Computed values

At the DFT-PBEsol level, La2ScAlO6 [R-3, #148] (under biaxial strain of -0.8% in the (0001) plane) (remark: doubtful) shows an electron band mass of 1.73 mₑ.

At the SCAN level, Ag2PbO2 [C2/c, #15] shows an electron band mass of 0.49 mₑ.

According to DFT-PBE, In8P7As [Cm] (-2% biaxial strain in the (010) plane) has an electron band mass of 0.04 mₑ.

At the rSCAN level, YLuSi2O7 [C2, #5] shows an electron band mass of 0.51 mₑ.